DFT results

Calculations on rhombohedral Cs2HBr [#166] with G0W0@r²SCAN, before the exciton yield a calculated band gap by G0W0, before the exciton of 5.51 eV.

With G0W0@r²SCAN, before the exciton, we obtain for cubic potassium magnesium aluminum fluoride KMgAlF6 [#216] a calculated band gap by G0W0, before the exciton of 12.84 eV.

With G0W0@r²SCAN, before the exciton, we obtain for cubic KTaO3 (potassium tantalum oxide) [#227] a calculated band gap by G0W0, before the exciton of 5.17 eV.

With G0W0@r²SCAN, before the exciton, we obtain for orthorhombic K2O2 (potassium peroxide) [#71] a calculated band gap by G0W0, before the exciton of 5.24 eV.